Compound, Symmetry, Theory, Remark, Energy relative to the composition-weighted average of ZnSnO₃ and ZnGeO₃ in their R3̄ forms [meV per atom]
rhombohedral SnZn₂GeO₆, R3, PBE+D3, doubtful: it includes the strain energy of another functional's geometry, 8.785